Computed values

monoclinic hafnium oxide [P2_1/c], In-Lu pair (In_Hf–Lu_Hf), total magnetization (μB): 1 for q = -1, 0 for q = -2, metastable minimum for q = -1 by r2SCAN meta-GGA (remark: one charge is never the lowest (negative U); the pair isn't bound at some charges; depends on the cell's size; such values missed their lab check) -> effective phonon energy (charge -1, along the -1/-2 configuration coordinate) 24 meV, relaxation energy (charge -2, from the geometry of charge -1) 0.34 eV, Huang Rhys factor (charge -2, from the geometry of charge -1) 5.3, effective phonon energy (charge -2, along the -1/-2 configuration coordinate) 30 meV, emission width at 0 K (electron capture at charge -1) 0.38 eV
m-zirconia, La-for-Zr substitution (La_Zr), total magnetization (μB): 1 for q = 0, 0 for q = -1 by DD-r²SCAN (remark: the same atoms are lower as another defect; such values missed their lab check) -> effective phonon energy (charge 0, along the 0/-1 configuration coordinate) 33 meV, relaxation energy (charge -1, from the geometry of charge 0) 1.62 eV, Huang Rhys factor (charge -1, from the geometry of charge 0) 41, effective phonon energy (charge -1, along the 0/-1 configuration coordinate) 35 meV, emission width at 0 K (electron capture at charge 0) 0.67 eV
rutile (titanium dioxide), Fe-for-Ti substitution (Fe_Ti), total magnetization (μB): 3 for q = +1, 4 for q = 0 by HISS (remark: one charge is never the lowest (negative U); the spin is unsure; depends on the cell's size; such values missed their lab check) -> effective phonon energy (charge +1, along the +1/0 configuration coordinate) 36 meV, relaxation energy (charge 0, from the geometry of charge +1) 1.36 eV, Huang Rhys factor (charge 0, from the geometry of charge +1) 29, effective phonon energy (charge 0, along the +1/0 configuration coordinate) 43 meV, emission width at 0 K (electron capture at charge +1) 0.64 eV